Relaxed structures from a DFT study of interstitial O near the interface of monoclinic HfO2(001) on amorphous SiO2

They can include metastable forms and reference structures, such as a clean host or a free molecule. Learned potentials proposed many of the starting structures, and made any amorphous part.

A periodic cell (Hf50O179Si39), relaxed in r2SCAN:
268
Lattice="11.4649 0 0 0.1224 11.5557 0 0 0 26.6217" pbc="T T T"
O 10.5 1.866 0.099
O 0.537 4.092 0.093
O 2.894 8.607 0.125
O 7.998 8.903 0.125
O 3.426 11.277 0.059
O 1.211 6.732 0.217
O 6.082 3.971 0.267
O 6.44 6.572 0.263
O 2.769 2.257 0.505
O 9.622 5.33 0.534
O 0.604 9.322 0.499
O 7.44 0.23 0.664
Hf 5.669 11.352 0.667
Hf 10.013 9.053 0.969
Hf 3.28 6.692 1.097
Hf 0.776 2.228 1.233
Hf 7.629 4.577 1.184
O 5.373 6.656 1.28
Hf 9.104 0.845 1.404
Hf 4.668 3.117 1.372
Hf 0.063 5.569 1.61
Hf 2.423 10.095 1.554
O 3.462 4.766 1.729
Hf 6.915 7.966 1.703
O 1.198 0.307 1.779
O 8.291 2.763 1.772
O 5.788 9.619 1.811
O 10.63 7.372 2.012
O 5.466 1.431 2.367
O 10.122 10.713 2.396
O 0.884 3.767 2.57
O 7.802 6.145 2.576
O 3.3 8.324 2.592
O 10.812 1.744 2.741
O 8.613 8.687 2.719
O 6.252 4.061 2.791
O 1.717 6.284 2.761
O 3.882 10.956 2.757
O 8.169 0.618 3.295
O 3.542 2.825 3.281
O 10.367 5.145 3.283
O 1.255 9.727 3.269
O 6.004 7.644 3.601
Hf 7.136 2.345 3.656
Hf 2.615 4.58 3.706
Hf 9.487 6.983 3.739
Hf 4.864 9.327 3.743
Hf 0.342 11.554 3.653
Hf 3.993 1.022 4.044
Hf 8.675 10.34 4.085
Hf 10.857 3.342 4.173
Hf 6.328 5.702 4.18
Hf 1.777 7.933 4.151
O 1.944 0.768 4.413
O 4.309 5.438 4.424
O 6.657 10.123 4.397
O 8.849 3.069 4.496
O 11.242 7.56 4.571
O 5.881 1.335 5.032
O 10.559 10.552 5.045
O 1.315 3.619 5.116
O 8.241 5.938 5.169
O 3.658 8.245 5.165
O 11.152 1.468 5.335
O 4.383 10.715 5.342
O 6.596 3.796 5.367
O 2.05 6.071 5.398
O 8.951 8.401 5.367
O 3.604 2.007 5.928
O 1.371 8.972 5.926
O 8.293 11.289 5.933
O 10.503 4.363 5.984
O 5.956 6.551 6.088
Hf 1.599 1.727 6.289
Hf 10.852 8.621 6.343
Hf 6.29 10.97 6.286
Hf 8.477 4.062 6.351
Hf 3.926 6.354 6.368
Hf 9.914 0.417 6.714
Hf 5.327 2.745 6.708
Hf 3.12 9.651 6.747
Hf 0.777 5.058 6.794
Hf 7.704 7.342 6.795
O 2.139 11.434 7.041
O 8.967 2.231 7.121
O 4.338 4.513 7.104
O 6.698 9.115 7.064
O 11.316 6.853 7.232
O 10.887 10.272 7.647
O 6.221 1.042 7.652
O 1.658 3.344 7.717
O 8.584 5.644 7.795
O 4.01 7.947 7.766
O 0.106 1.286 7.948
O 4.785 10.521 7.927
O 7.014 3.627 7.986
O 2.449 5.917 8.034
O 9.352 8.193 8.024
O 8.841 0.085 8.524
O 4.3 2.435 8.547
O 2.017 9.295 8.51
O 11.168 4.71 8.636
O 6.684 7.043 8.694
Hf 7.918 1.873 8.899
Hf 5.67 8.807 8.935
Hf 1.096 11.107 8.878
Hf 3.326 4.202 8.968
Hf 10.236 6.514 9.071
Hf 4.712 0.595 9.281
Hf 0.169 2.889 9.374
Hf 7.109 5.206 9.44
Hf 9.39 9.828 9.353
Hf 2.502 7.55 9.453
O 2.713 0.252 9.662
O 7.396 9.549 9.701
O 5.098 4.898 9.843
O 9.642 2.443 9.863
O 0.537 7.103 9.918
O 6.6 0.835 10.247
O 11.271 10.12 10.205
O 2.035 3.168 10.303
O 8.973 5.389 10.425
O 4.439 7.731 10.39
O 0.465 0.986 10.543
O 7.338 3.292 10.531
O 5.141 10.227 10.506
O 2.834 5.597 10.632
O 9.695 7.925 10.716
O 4.326 1.605 11.073
O 2.121 8.839 11.107
O 8.975 10.947 11.134
O 11.262 3.854 11.266
Hf 2.32 1.2 11.528
O 6.717 6.1 11.517
Hf 9.223 3.62 11.596
Hf 4.712 5.914 11.626
Hf 7.066 10.453 11.592
Hf 0.125 8.252 11.705
Hf 6.139 2.187 11.79
Hf 10.758 11.529 11.831
Hf 3.865 9.459 11.899
Hf 1.565 4.582 12.031
O 7.526 8.742 12.343
Hf 8.422 7.015 12.359
O 3.036 11.137 12.353
O 5.01 3.841 12.481
O 1.472 6.878 12.569
O 11.005 9.829 12.712
O 9.645 1.648 12.796
O 2.543 2.877 12.845
O 7.216 0.658 12.875
O 7.612 3.064 13.048
O 4.018 7.705 13.003
O 0.704 0.654 13.14
O 9.366 4.918 13.105
O 5.471 10.492 13.081
O 10.49 7.06 13.15
O 3.294 5.386 13.269
Si 4.003 3.084 13.539
O 4.781 1.578 13.609
Si 8.254 1.696 13.646
Si 2.724 6.879 13.589
O 0.494 4.778 13.659
Si 10.604 5.582 13.934
Si 5.038 0.027 14.239
O 8.077 6.925 14.34
O 1.606 9.817 14.257
Si 0.842 11.286 14.459
O 3.887 3.507 15.048
O 2.303 7.396 15.069
O 3.939 10.991 15.078
O 10.798 11.033 15.052
O 8.206 1.667 15.27
O 6.142 0.232 15.389
O 10.434 5.416 15.537
Si 1.599 8.787 15.525
O 8.943 9.127 15.521
O 1.544 0.413 15.7
Si 8.215 7.673 15.743
O 11.506 8.626 15.907
Si 10.343 9.772 15.979
Si 6.893 1.375 16.232
Si 2.909 11.105 16.301
O 5.998 2.73 16.426
O 6.751 7.859 16.381
Si 4.606 3.578 16.479
O 2.416 9.591 16.687
O 4.778 5.157 16.762
O 9.016 6.914 16.964
Si 10.252 5.881 17.07
O 3.527 2.967 17.505
O 10.236 10.303 17.486
O 3.438 0.31 17.556
O 0.126 6.622 17.599
O 4.558 7.712 17.628
O 7.214 0.773 17.697
Si 6.072 8.312 17.76
Si 4.182 6.152 17.901
O 6.317 9.897 17.857
O 2.598 5.994 18.068
O 10.02 4.691 18.189
Si 3.086 1.68 18.358
O 1.509 1.68 18.674
Si 7.038 11.071 18.707
Si 1.203 6.378 18.769
Si 10.072 10.564 19.057
O 4.928 5.668 19.25
O 6.639 7.677 19.158
O 10.748 0.355 19.438
O 8.475 10.665 19.362
O 3.984 1.731 19.681
Si 10.715 4.374 19.653
O 0.66 5.174 19.702
O 1.378 7.709 19.652
Si 0.39 1.456 19.83
O 11.023 2.825 19.95
O 10.771 9.362 19.899
O 5.957 11.379 19.866
Si 6.118 6.421 20.034
O 7.35 5.42 20.278
Si 0.752 8.919 20.494
O 1.833 10.138 20.451
Si 4.835 0.794 20.675
O 9.784 4.848 20.89
O 1.191 1.012 21.192
O 5.855 1.736 21.484
Si 8.317 5.019 21.511
O 5.463 6.818 21.474
O 3.695 0.006 21.555
Si 2.212 11.254 21.581
O 5.191 4.196 22.013
O 0.564 8.495 22.052
O 7.736 3.623 22.156
Si 6.24 3.01 22.376
Si 5.051 5.712 22.584
O 8.311 6.24 22.6
O 1.739 10.623 23.022
O 3.596 5.891 23.208
Si 0.77 9.348 23.41
O 6.067 5.827 23.834
O 6.06 2.435 23.892
Si 7.453 6.615 23.94
O 10.809 9.837 23.968
O 10.133 0.737 24.316
O 7.192 8.172 24.25
O 11.317 3.002 24.424
O 1.789 4.728 24.465
O 8.305 10.438 24.496
O 3.495 1.429 24.556
O 1.369 8.409 24.589
Si 3.309 5.198 24.656
O 10.792 5.522 24.78
Si 9.83 10.798 24.802
Si 4.806 2.386 24.891
O 4.181 3.863 24.946
Si 0.393 4.371 25.1
Si 11.108 1.627 25.202
O 8.241 5.979 25.199
Si 7.321 9.417 25.295
O 1.117 1.032 25.667
O 5.964 10.173 25.694
Si 9.728 6.223 25.767
O 3.597 6.193 25.851
Si 2.752 1.059 25.955
O 10.178 7.734 26.006
Si 1.396 8.229 26.186
O 5.167 1.714 26.344
O 10.002 10.806 26.419

A periodic cell (Hf50O179Si39, charge +1, net moment 1 μB), relaxed in r2SCAN:
268
Lattice="11.4649 0 0 0.1224 11.5557 0 0 0 26.6217" pbc="T T T"
O 10.5 1.875 0.133
O 0.592 4.107 0.059
O 2.889 8.688 0.095
O 7.963 8.812 0.077
O 3.49 11.384 0.117
O 1.193 6.789 0.244
O 6.511 4.565 0.286
O 9.786 5.426 0.376
O 0.605 9.355 0.543
O 7.451 0.272 0.64
O 2.801 2.328 0.578
O 5.431 7.043 0.708
Hf 5.692 11.395 0.707
Hf 3.529 6.817 0.969
Hf 10.013 9.031 0.985
Hf 0.781 2.244 1.252
Hf 9.143 0.756 1.413
Hf 8.286 4.526 1.438
Hf 4.637 3.155 1.553
Hf 0.17 5.606 1.56
Hf 6.813 7.982 1.638
Hf 2.408 10.114 1.565
O 1.202 0.33 1.787
O 3.645 4.92 1.785
O 8.356 2.636 1.887
O 5.863 9.734 1.891
O 10.621 7.346 2.014
O 5.427 1.406 2.434
O 10.137 10.675 2.413
O 7.738 6.207 2.454
O 0.872 3.805 2.573
O 3.266 8.345 2.572
O 10.816 1.731 2.749
O 8.603 8.667 2.725
O 6.28 3.98 2.754
O 1.657 6.262 2.849
O 3.849 10.938 2.81
O 10.054 4.958 2.959
O 3.483 2.823 3.234
O 8.119 0.526 3.291
O 1.235 9.732 3.279
O 5.853 7.551 3.454
Hf 7.119 2.265 3.703
Hf 9.452 6.984 3.71
Hf 0.325 11.547 3.675
Hf 2.576 4.63 3.751
Hf 4.833 9.326 3.762
Hf 3.958 1.002 4.086
Hf 1.754 7.938 4.144
Hf 8.649 10.291 4.117
Hf 10.824 3.325 4.163
Hf 6.286 5.666 4.15
O 1.921 0.765 4.431
O 8.834 2.994 4.528
O 4.305 5.35 4.485
O 6.64 10 4.474
O 11.208 7.483 4.569
O 5.854 1.296 5.066
O 1.281 3.623 5.108
O 8.195 5.912 5.083
O 10.538 10.544 5.055
O 3.632 8.238 5.162
O 11.127 1.48 5.337
O 6.583 3.769 5.366
O 2.059 6.059 5.421
O 8.938 8.367 5.362
O 4.362 10.716 5.361
O 3.575 2.046 5.911
O 10.467 4.451 5.881
O 1.339 8.957 5.919
O 8.266 11.284 5.94
O 5.94 6.579 6.026
Hf 1.573 1.724 6.31
Hf 8.455 4.046 6.35
Hf 6.268 10.941 6.324
Hf 3.918 6.339 6.397
Hf 10.83 8.598 6.356
Hf 9.889 0.406 6.73
Hf 5.308 2.735 6.737
Hf 0.751 5.055 6.803
Hf 7.677 7.327 6.792
Hf 3.09 9.635 6.763
O 2.127 11.43 7.044
O 8.977 2.243 7.142
O 4.363 4.522 7.148
O 6.701 9.102 7.103
O 11.319 6.853 7.251
O 10.865 10.255 7.647
O 6.2 1.03 7.671
O 1.633 3.341 7.712
O 8.558 5.638 7.758
O 3.992 7.936 7.77
O 4.766 10.499 7.939
O 0.089 1.271 7.951
O 6.998 3.61 7.989
O 2.429 5.897 8.045
O 9.334 8.176 8.023
O 8.817 0.073 8.524
O 4.26 2.414 8.541
O 1.989 9.278 8.508
O 11.115 4.681 8.597
O 6.648 7.014 8.675
Hf 7.902 1.863 8.919
Hf 1.077 11.097 8.892
Hf 3.311 4.195 8.991
Hf 5.654 8.791 8.959
Hf 10.215 6.505 9.08
Hf 4.691 0.582 9.302
Hf 0.144 2.88 9.385
Hf 7.083 5.192 9.449
Hf 9.37 9.812 9.368
Hf 2.482 7.537 9.472
O 2.693 0.235 9.671
O 7.379 9.526 9.72
O 9.626 2.419 9.879
O 5.08 4.872 9.866
O 0.518 7.07 9.932
O 11.253 10.113 10.208
O 6.582 0.828 10.261
O 2.011 3.164 10.304
O 8.954 5.371 10.401
O 4.423 7.719 10.394
O 0.447 0.979 10.547
O 7.322 3.281 10.539
O 5.125 10.219 10.52
O 2.822 5.592 10.645
O 9.677 7.919 10.711
O 4.305 1.608 11.075
O 2.105 8.827 11.109
O 8.959 10.942 11.136
O 11.241 3.863 11.254
Hf 2.299 1.196 11.542
O 6.703 6.095 11.511
Hf 9.204 3.611 11.605
Hf 4.697 5.901 11.65
Hf 7.049 10.451 11.611
Hf 0.106 8.242 11.716
Hf 6.12 2.18 11.808
Hf 10.74 11.525 11.842
Hf 3.85 9.453 11.915
Hf 1.545 4.58 12.045
Hf 8.398 7.014 12.375
O 7.508 8.741 12.358
O 3.021 11.131 12.354
O 4.995 3.84 12.497
O 1.456 6.873 12.585
O 10.989 9.821 12.714
O 9.631 1.649 12.799
O 7.206 0.655 12.885
O 2.528 2.876 12.85
O 4.008 7.69 13.004
O 0.695 0.653 13.14
O 7.597 3.06 13.055
O 9.343 4.923 13.098
O 10.47 7.059 13.147
O 5.455 10.493 13.093
O 3.273 5.378 13.285
O 4.766 1.576 13.61
Si 3.985 3.082 13.555
Si 2.71 6.875 13.605
Si 8.243 1.694 13.659
O 0.462 4.766 13.657
Si 10.58 5.583 13.936
Si 5.028 0.028 14.256
O 8.055 6.919 14.342
O 1.601 9.828 14.261
Si 0.839 11.297 14.47
O 10.791 11.039 15.05
O 3.869 3.496 15.066
O 2.302 7.409 15.079
O 3.928 10.996 15.092
O 8.201 1.668 15.279
O 6.134 0.243 15.399
O 10.418 5.434 15.536
Si 1.593 8.801 15.534
O 8.941 9.124 15.498
O 1.538 0.429 15.706
Si 8.196 7.682 15.741
O 11.499 8.632 15.901
Si 10.333 9.773 15.974
Si 6.886 1.386 16.245
Si 2.9 11.122 16.319
O 6 2.748 16.424
O 6.73 7.896 16.361
Si 4.607 3.594 16.489
O 4.771 5.178 16.748
O 2.4 9.61 16.699
O 8.983 6.916 16.963
Si 10.228 5.894 17.071
O 3.545 2.99 17.534
O 10.213 10.297 17.48
O 3.437 0.331 17.567
O 0.088 6.651 17.611
O 4.545 7.733 17.617
O 7.202 0.785 17.711
Si 6.061 8.326 17.752
Si 4.158 6.174 17.88
O 6.31 9.909 17.877
O 2.571 6.024 18.022
O 10.011 4.686 18.171
Si 3.098 1.7 18.379
O 1.52 1.706 18.686
Si 7.036 11.082 18.723
Si 1.188 6.391 18.756
O 6.638 7.66 19.129
Si 10.071 10.57 19.052
O 4.88 5.685 19.242
O 10.759 0.358 19.415
O 8.476 10.68 19.37
Si 10.715 4.375 19.63
O 3.998 1.742 19.703
O 0.665 5.166 19.674
O 1.373 7.707 19.662
Si 0.388 1.467 19.823
O 11.007 2.827 19.947
O 10.772 9.371 19.897
O 5.963 11.389 19.891
Si 6.106 6.405 19.998
O 7.319 5.372 20.217
Si 0.75 8.925 20.493
O 1.837 10.141 20.457
Si 4.84 0.801 20.701
O 9.782 4.875 20.857
O 1.181 1.02 21.19
O 5.861 1.725 21.536
Si 8.307 5.031 21.451
O 5.491 6.81 21.456
O 3.688 0.02 21.574
Si 2.206 11.266 21.579
O 5.224 4.191 22.04
O 7.763 3.641 22.148
O 0.558 8.51 22.057
Si 6.279 3.011 22.393
O 8.276 6.302 22.488
Si 5.081 5.717 22.574
O 1.724 10.652 23.028
O 3.602 5.861 23.156
Si 0.76 9.373 23.406
O 6.093 5.88 23.834
Si 7.466 6.71 23.842
O 6.122 2.477 23.93
O 10.789 9.851 23.961
O 7.118 8.253 24.168
O 10.152 0.737 24.358
O 11.192 3.053 24.445
O 1.869 4.479 24.389
O 8.293 10.471 24.524
Si 3.3 5.18 24.596
O 1.357 8.454 24.599
O 3.631 1.53 24.691
O 10.971 5.634 24.697
Si 9.827 10.8 24.818
Si 4.921 2.513 24.985
O 4.337 4.007 25.058
Si 0.438 4.372 25.056
O 8.365 6.187 25.074
Si 11.095 1.67 25.225
Si 7.288 9.437 25.272
Si 9.857 6.347 25.62
O 1.154 1.159 25.688
O 3.385 6.26 25.732
O 5.958 10.211 25.736
Si 2.784 1.154 26.014
O 10.284 7.844 25.954
O 7.43 3.937 26.173
Si 1.38 8.267 26.194
O 9.982 10.795 26.446
O 5.345 2.026 26.5

A periodic cell (Hf50O179Si39, charge +1, net moment 1 μB), relaxed in r2SCAN:
268
Lattice="11.4649 0 0 0.1224 11.5557 0 0 0 26.6217" pbc="T T T"
O 10.495 1.872 0.138
O 0.586 4.104 0.064
O 2.882 8.685 0.099
O 7.956 8.809 0.081
O 3.483 11.382 0.122
O 1.187 6.786 0.249
O 6.507 4.559 0.29
O 9.779 5.423 0.381
O 0.598 9.352 0.547
O 7.445 0.269 0.645
O 2.795 2.326 0.582
O 5.425 7.038 0.711
Hf 5.685 11.392 0.712
Hf 3.524 6.814 0.973
Hf 10.006 9.028 0.989
Hf 0.774 2.241 1.256
Hf 9.137 0.752 1.418
Hf 8.28 4.523 1.445
Hf 4.631 3.152 1.557
Hf 0.163 5.604 1.564
Hf 6.806 7.979 1.643
Hf 2.401 10.111 1.569
O 1.195 0.328 1.792
O 3.64 4.918 1.789
O 8.349 2.632 1.892
O 5.857 9.731 1.896
O 10.614 7.343 2.019
O 5.42 1.403 2.438
O 10.131 10.671 2.417
O 7.732 6.204 2.46
O 0.866 3.802 2.577
O 3.26 8.342 2.576
O 8.596 8.664 2.729
O 10.81 1.728 2.753
O 6.273 3.977 2.758
O 3.843 10.935 2.814
O 1.651 6.259 2.854
O 10.047 4.956 2.964
O 3.476 2.821 3.238
O 8.113 0.523 3.296
O 1.229 9.73 3.283
O 5.845 7.548 3.457
Hf 7.113 2.262 3.707
Hf 9.445 6.981 3.715
Hf 0.319 11.545 3.68
Hf 2.57 4.627 3.755
Hf 4.826 9.323 3.766
Hf 3.952 0.999 4.09
Hf 1.748 7.936 4.149
Hf 8.643 10.288 4.122
Hf 10.818 3.322 4.168
Hf 6.28 5.663 4.155
O 1.915 0.762 4.435
O 8.827 2.991 4.532
O 4.299 5.346 4.49
O 6.634 9.997 4.479
O 11.202 7.48 4.574
O 5.847 1.293 5.07
O 1.274 3.62 5.113
O 8.189 5.909 5.088
O 10.532 10.541 5.06
O 3.626 8.235 5.166
O 11.121 1.477 5.341
O 6.577 3.766 5.37
O 2.052 6.056 5.426
O 8.931 8.364 5.367
O 4.356 10.713 5.365
O 3.569 2.043 5.916
O 10.461 4.447 5.885
O 1.333 8.954 5.924
O 8.26 11.281 5.944
O 5.934 6.577 6.03
Hf 1.567 1.721 6.315
Hf 6.262 10.938 6.329
Hf 8.448 4.043 6.354
Hf 3.912 6.336 6.401
Hf 10.824 8.596 6.36
Hf 9.883 0.403 6.734
Hf 5.302 2.732 6.741
Hf 0.745 5.052 6.807
Hf 7.671 7.324 6.797
Hf 3.084 9.632 6.767
O 2.121 11.427 7.048
O 8.97 2.24 7.147
O 6.695 9.099 7.107
O 4.357 4.519 7.153
O 11.313 6.85 7.255
O 6.194 1.027 7.676
O 1.626 3.337 7.716
O 10.859 10.252 7.652
O 8.552 5.635 7.762
O 3.985 7.933 7.774
O 4.76 10.496 7.944
O 0.083 1.268 7.955
O 6.992 3.607 7.994
O 2.423 5.894 8.05
O 9.328 8.173 8.028
O 8.811 0.07 8.528
O 4.254 2.411 8.546
O 1.983 9.275 8.513
O 11.108 4.678 8.602
O 6.642 7.011 8.679
Hf 7.895 1.86 8.924
Hf 1.07 11.094 8.897
Hf 3.305 4.192 8.996
Hf 5.647 8.788 8.964
Hf 10.209 6.503 9.085
Hf 4.684 0.579 9.307
Hf 0.138 2.877 9.39
Hf 9.363 9.809 9.373
Hf 7.077 5.189 9.454
Hf 2.476 7.534 9.477
O 2.687 0.232 9.676
O 7.372 9.523 9.725
O 9.619 2.416 9.883
O 5.074 4.868 9.871
O 0.511 7.067 9.936
O 11.247 10.11 10.212
O 6.576 0.824 10.265
O 2.005 3.161 10.308
O 8.948 5.369 10.406
O 4.417 7.716 10.399
O 7.316 3.278 10.543
O 5.119 10.216 10.525
O 0.441 0.976 10.551
O 2.816 5.589 10.65
O 9.671 7.916 10.715
O 4.298 1.605 11.079
O 2.099 8.824 11.114
O 8.953 10.938 11.141
O 11.235 3.86 11.258
Hf 2.293 1.193 11.546
O 6.697 6.091 11.515
Hf 9.197 3.608 11.61
Hf 7.043 10.448 11.616
Hf 4.691 5.898 11.655
Hf 0.1 8.239 11.721
Hf 6.113 2.177 11.813
Hf 10.734 11.522 11.847
Hf 3.844 9.45 11.92
Hf 1.539 4.577 12.05
Hf 8.392 7.01 12.379
O 7.502 8.738 12.362
O 3.015 11.128 12.358
O 4.989 3.837 12.502
O 1.45 6.87 12.59
O 10.983 9.819 12.718
O 9.625 1.646 12.803
O 7.2 0.652 12.89
O 2.522 2.873 12.854
O 4.002 7.686 13.008
O 0.688 0.65 13.144
O 7.591 3.057 13.059
O 9.337 4.92 13.103
O 5.448 10.49 13.098
O 10.463 7.056 13.152
O 3.267 5.375 13.29
O 4.761 1.573 13.614
Si 3.978 3.079 13.56
Si 2.704 6.872 13.61
Si 8.237 1.691 13.663
O 0.456 4.763 13.662
Si 10.574 5.581 13.941
Si 5.021 0.026 14.261
O 8.047 6.915 14.346
O 1.596 9.825 14.266
Si 0.832 11.293 14.474
O 3.861 3.492 15.071
O 2.296 7.406 15.083
O 3.921 10.995 15.097
O 10.784 11.035 15.053
O 8.195 1.665 15.284
O 6.128 0.241 15.403
O 10.414 5.434 15.54
Si 1.588 8.798 15.538
O 8.935 9.119 15.502
O 1.53 0.426 15.71
Si 8.189 7.678 15.744
O 11.494 8.627 15.905
Si 10.327 9.769 15.977
Si 6.88 1.383 16.249
Si 2.893 11.12 16.323
O 5.994 2.745 16.428
O 6.723 7.895 16.364
Si 4.6 3.591 16.493
O 2.393 9.607 16.704
O 4.765 5.176 16.752
O 8.973 6.911 16.968
Si 10.221 5.892 17.076
O 3.539 2.988 17.539
O 10.206 10.293 17.484
O 3.429 0.328 17.572
O 0.077 6.651 17.62
O 4.538 7.731 17.621
O 7.195 0.783 17.715
Si 6.053 8.324 17.755
Si 4.15 6.171 17.883
O 6.302 9.906 17.882
O 2.563 6.023 18.023
O 10.005 4.681 18.173
Si 3.091 1.699 18.384
O 1.513 1.707 18.691
Si 7.029 11.079 18.727
Si 1.181 6.386 18.761
O 6.631 7.657 19.133
Si 10.065 10.565 19.055
O 4.872 5.683 19.246
O 10.755 0.353 19.417
O 8.47 10.676 19.374
Si 10.707 4.37 19.633
O 3.991 1.739 19.708
O 0.659 5.158 19.676
O 1.367 7.7 19.671
Si 0.381 1.464 19.827
O 10.766 9.366 19.9
O 5.958 11.388 19.896
O 10.997 2.822 19.953
Si 6.098 6.403 20.002
O 7.311 5.369 20.221
Si 0.743 8.921 20.498
O 1.829 10.136 20.461
Si 4.833 0.798 20.706
O 9.775 4.874 20.859
O 1.174 1.016 21.194
O 5.852 1.721 21.544
Si 8.3 5.028 21.454
O 5.484 6.808 21.46
O 3.681 0.015 21.577
Si 2.199 11.262 21.582
O 5.218 4.189 22.044
O 7.757 3.638 22.149
O 0.55 8.507 22.062
Si 6.272 3.008 22.397
O 8.269 6.298 22.493
Si 5.074 5.714 22.578
O 1.716 10.649 23.032
O 3.595 5.859 23.159
Si 0.753 9.37 23.411
O 6.086 5.878 23.838
Si 7.46 6.707 23.846
O 6.117 2.477 23.936
O 10.781 9.847 23.966
O 7.113 8.25 24.173
O 10.146 0.734 24.362
O 11.185 3.05 24.45
O 1.861 4.477 24.392
O 8.286 10.469 24.529
Si 3.293 5.178 24.6
O 1.35 8.45 24.604
O 3.626 1.527 24.695
O 10.964 5.631 24.702
Si 9.82 10.797 24.823
Si 4.915 2.511 24.989
O 4.329 4.004 25.061
Si 0.431 4.369 25.06
O 8.358 6.182 25.078
Si 11.089 1.667 25.229
Si 7.282 9.435 25.277
Si 9.85 6.344 25.625
O 1.149 1.157 25.691
O 3.377 6.257 25.736
O 5.951 10.208 25.741
Si 2.778 1.151 26.018
O 10.277 7.841 25.959
O 7.429 3.933 26.179
Si 1.373 8.264 26.199
O 5.339 2.024 26.504
O 9.975 10.792 26.451
